First-principles data

According to MS-B86bl, tetragonal PdAuSb4 [P4/mmm] has a volume of 24.8 Å^3/atom.